| Crystal | Space group | Case | Functional | Remark | Work function [eV] |
|---|---|---|---|---|---|
| rhombohedral Fe1 Mn1 Ni2 | R3m | (11-20) slab, 7.3 Å thin film | optPBE-vdW | doubtful | 4.47 |